First-principles data

Calculations on the Ru<sub>Hf</sub> defect in monoclinic hafnia (space group P2<sub>1</sub>/c) (charge 0, spin 1, about C1 symmetry, nucleus: Ru with 6 O at 1.92 to 2.19 Å, part of the defect and with the most spin) with r2SCAN on HSE06 geometries (remark: not checked against measurements) yield a ¹⁰¹Ru nuclear quadrupole coupling constant e²qQ/h of -215 MHz.